Computed values

Formula  Case  Method  Remark  Energy of the crystal that it was cut from relative to the bulk wurtzite (P63mc) phase [meV per cation]
a free-standing (110) film of 5 cation layers cut from rock salt (Fm-3m) GaN  bare  r²SCAN on r²SCAN+rVV10 geometries  not checked against measurements  929.5
(110)-cut slab of B1-ZnO (Fm-3m) with 7 cationic layers and vacuum on both sides  nothing adsorbed on either face  one-shot HSE06 on r²SCAN+rVV10 orbitals and geometries  not checked against measurements  256.7
(110)-cut slab of B1-AlN (Fm-3m) with 3 cationic layers and vacuum on both sides  nothing adsorbed on either face  one-shot HSE06 on r²SCAN+rVV10 orbitals and geometries  not checked against measurements  314.4